Calculated properties

| Crystal | Space group | Case | Method | Result | measured |
|---|---|---|---|---|---|
| H₃OF | - | two-dimensional crystal | PBE | lattice constant a 4.140 Å; lattice constant b 6.754 Å; height between the outermost atoms 1.790 Å | - |
| TaNb2C3 | P-3m1 | -0.8% biaxial strain in the (0001) plane | PBE | lattice constant a 3.139 Å; lattice constant c 7.803 Å; density 10.04 g/cm³; mean distance to the nearest neighbour 2.225 Å; shortest distance from Nb to its first shell of neighbours 2.226 Å; longest distance from Nb to its first shell of neighbours 2.242 Å | - |
| IrNi₂Au | Pmmm, orthorhombic | P = 3 GPa | PBE | lattice constant a 2.725 Å; lattice constant b 3.546 Å; lattice constant c 5.551 Å; density 15.68 g/cm³; mean distance to the nearest neighbour 2.570 Å; shortest distance from Ir to its first shell of neighbours 2.563 Å | - |
| Zr₂Ni₃Si₄ | Cmce, orthorhombic | - | PBE | lattice constant a 5.206 Å; lattice constant b 13.78 Å; lattice constant c 6.901 Å | - |
| soda niter (NaNO₃) | - | biaxial ε∥ = -3%, (0001) plane | PBE | lattice constant a 5.008 Å; lattice constant c 17.62 Å; density 2.213 g/cm³; mean distance to the nearest neighbour 1.494 Å; shortest distance from N to its first shell of neighbours 1.267 Å; longest distance from N to its first shell of neighbours 1.267 Å | unstrained NaNO3 (R-3c): density 2.257 g/cm³ (trigonal); unstrained NaNO3 (soda niter (calcite type), R-3c): a = 5.07, c = 16.829 Å (298 K, X-ray diffraction) |
| Be₂ZnH₆ | C222, orthorhombic | - | PBEsol | lattice constant a 4.459 Å; lattice constant b 7.972 Å; lattice constant c 4.897 Å; density 1.707 g/cm³; mean distance to the nearest neighbour 1.447 Å | - |
| ErRh₃C | Pm3̄m, cubic | - | PBEsol | lattice constant a 4.113 Å; density 11.64 g/cm³; mean distance to the nearest neighbour 2.227 Å | - |
| HfSnSi₂O₈ | P2, monoclinic | - | PBE | lattice constant a 5.323 Å; lattice constant b 5.386 Å; lattice constant c 5.324 Å; density 5.902 g/cm³; mean distance to the nearest neighbour 1.841 Å; β of the conventional cell 117.5 ° | - |
| SnPbZrNbO₆ | Imm2, orthorhombic | -1.5% [100] uniaxial strain | r²SCAN | lattice constant a 5.704 Å; lattice constant b 5.887 Å; lattice constant c 8.404 Å; density 7.132 g/cm³; mean distance to the nearest neighbour 2.079 Å; shortest distance from Sn to its first shell of neighbours 2.378 Å | - |
| PtPd₂Ni₃Si₃ | Pm, monoclinic | biaxial ε∥ = -1%, (001) plane | PBE | lattice constant a 6.223 Å; lattice constant b 3.365 Å; lattice constant c 6.339 Å; density 9.420 g/cm³; mean distance to the nearest neighbour 2.348 Å; shortest distance from Pd to its first shell of neighbours 2.312 Å | - |
| LiBiV₂O₇ | C2, monoclinic | -0.8% [001] uniaxial strain | PBEsol | lattice constant a 7.130 Å; lattice constant b 8.763 Å; lattice constant c 4.878 Å; density 4.740 g/cm³; mean distance to the nearest neighbour 1.787 Å; shortest distance from Bi to its first shell of neighbours 2.212 Å | - |
| Ti2NbN3 | P-3m1 | +2.4% biaxial strain in the (0001) plane | PBEsol | lattice constant a 3.080 Å; lattice constant c 7.285 Å; density 6.399 g/cm³; mean distance to the nearest neighbour 2.139 Å; shortest distance from N to its first shell of neighbours 2.124 Å; longest distance from N to its first shell of neighbours 2.194 Å | - |
| NbMoS₄ | P6̄m2, hexagonal | -1% [112̄0] uniaxial strain | PBE+D3(BJ) | lattice constant a 3.222 Å; lattice constant c 11.96 Å; density 4.929 g/cm³; mean distance to the nearest neighbour 2.427 Å; shortest distance from Mo to its first shell of neighbours 2.408 Å; longest distance from Mo to its first shell of neighbours 2.417 Å | - |
| ScAlO3 | R3c | -1.6% biaxial strain in the (0001) plane | LDA | lattice constant a 4.945 Å; lattice constant c 13.20 Å; density 4.277 g/cm³; mean distance to the nearest neighbour 1.881 Å; shortest distance from O to its first shell of neighbours 1.846 Å; longest distance from O to its first shell of neighbours 2.159 Å | unstrained ScAlO3 (perovskite, Pnma): density 4.28 g/cm³ |
| In₂MnSnTe₄ | I4̄2m, tetragonal | biaxial ε∥ = +0.8%, (001) plane | PBEsol | lattice constant a 8.340 Å; lattice constant c 6.763 Å; density 6.450 g/cm³; mean distance to the nearest neighbour 2.889 Å; shortest distance from Mn to its first shell of neighbours 2.707 Å; longest distance from Mn to its first shell of neighbours 2.707 Å | - |
| HfTi₃AlN₃ | P3̄m1, trigonal | +0.5% [0001] uniaxial strain | LDA | lattice constant a 2.992 Å; lattice constant c 23.61 Å; density 7.096 g/cm³; mean distance to the nearest neighbour 2.182 Å; shortest distance from N to its first shell of neighbours 2.051 Å; longest distance from N to its first shell of neighbours 2.174 Å | - |